Within r2SCAN+rVV10, CsNa2PS4 in Pmn21 is found to have a shear modulus of 10.1 GPa and a Young's modulus of 26.2 GPa. Within r2SCAN, calciotantite (CaTa4O11) is found to have a shear modulus of 57 GPa and a Young's modulus of 155 GPa. Within PBEsol, NaHo3Ni4B16 in I-4m2, No. 119 is found to have a shear modulus of 136 GPa and a Young's modulus of 328 GPa. Within r2SCAN, La4O5S in P-3m1 is found to have a shear modulus of 47 GPa and a Young's modulus of 123 GPa. Within r2SCAN, GdCo12B6 in R-3m, No. 166 is found to have a shear modulus of 118.8 GPa and a Young's modulus of 301 GPa. Within r2SCAN+rVV10, Cs2SeS in Imm2 is found to have a shear modulus of 2.5 GPa and a Young's modulus of 7 GPa. Within r2SCAN, Ac2MgSnO6 in P2_1/c, No. 14 is found to have a shear modulus of 78 GPa and a Young's modulus of 197 GPa. Within r2SCAN, double perovskite barium magnesium tungstate in Fm-3m, No. 225 is found to have a shear modulus of 82.1 GPa and a Young's modulus of 205 GPa. mercury titanate in R-3c, No. 167 was studied in r2SCAN, where its shear modulus equals 87 GPa and its Young's modulus equals 229 GPa. Within r2SCAN+rVV10, Cs2LiAlSb2 in Ibam, No. 72 is found to have a shear modulus of 10.9 GPa and a Young's modulus of 27.7 GPa. NiGa5 in I4/mcm was studied in r2SCAN, where its shear modulus equals 53 GPa and its Young's modulus equals 133 GPa. rock-salt ThC in Fm-3m was studied in r2SCAN+rVV10, where its shear modulus equals 79 GPa and its Young's modulus equals 200 GPa.